Calculated properties

[MACE-MPA-0 (machine-learned potential)] HfTi3Zr4O4 (P3m1): C44 = 78.61 GPa, highest zone-center phonon frequency of the computed cell = 362.7 cm⁻¹, mixing energy relative to HfZrO and TiZrO in the P3m1 structure = -1.020 meV atom⁻¹, ν_VRH = 0.318, longitudinal sound speed in the polycrystalline material = 6.360 km s⁻¹, aggregate shear-wave velocity V_S = 3.283 km s⁻¹
[PBEsol] CaYTeSe (R3m): density of states within about 0.4 eV of the Fermi energy = 0.382 states/eV per atom
[PET-OMAD-S (machine-learned potential)] orthorhombic TiCu2 (#63): V/N = 13 Å³ per atom
[MACE-MPA-0 (machine-learned potential)] tetragonal Cs2OsO4 (#121): formation energy per atom = -1.5 eV/atom
[PBEsol] Ba2UCuO6 (I4/m), F substituting for O (4-fold site), 1 in 18: net spin magnetisation per cell = 2 μ_B, maximum site-projected spin moment = 0.467 μ_B
[r2SCAN] tetragonal CoPd3 (#139), (100) surface, 5.7 Å thick film (remark: doubtful: it includes the strain energy of another functional's geometry): surface formation energy = 1.6 J m-2
[r2SCAN] tetragonal Cs2CuAuBr6 (#139), (100) surface, 15.1 Å thick film: surface formation energy = 0.1 J m-2
[HSE06] rhombohedral BaPdAgZn (#160), (11-20) surface, 6.7 Å thick film: E_vac − E_F = 3.0 eV
[HSE06] trigonal BaOsCoO6 (#149), Os_i^{0} defect, calculated in a cell of 27 atoms: computed largest eigenvalue gap in the neighborhood of the Fermi level = 0.474 eV, computed HOMO-LUMO energy gap ΔE_HL = 0.474 eV, net spin magnetisation per cell = 1 μ_B, maximum site-projected spin moment = 1.555 μ_B
[LDA] orthorhombic TiVNi2Si2Ge2 (#69): density of states within about 0.4 eV of the Fermi energy = 0.641 states/eV per atom
[r2SCAN] In3GaTe2Se2, sheet (remark: doubtful): ionisation energy = 5.9 eV
[WC] rock-salt ZnS (Fm-3m): density of states within about 0.4 eV of the Fermi energy = 0.310 states/eV per atom